First-principles data

* amorphous InGaZnO4 (cooled at 270 K/ps), Ga atom (neighbours O at 1.82, 1.85, 1.86 and 1.91 Å; nearest metal In at 3.04 Å; 2.4 Å from the defect) at interstitial H (charge 0; as H on metal; nearest metals Zn at 1.7 Å, Ga at 2.4 Å, Zn at 2.5 Å, Ga at 2.8 Å and In at 3.0 Å): HSE06 on r2SCAN geometries (remark: a learned potential made the glass; the structure isn't a minimum in HSE06; this form is never the stable one in HSE06) s-projected atomic spin population (PAW sphere) -0.003 electrons, p contribution to the atom's net spin in its projector augmented-wave (PAW) sphere -0.003 electrons, d-orbital spin population in the atom's PAW sphere 0.003 electrons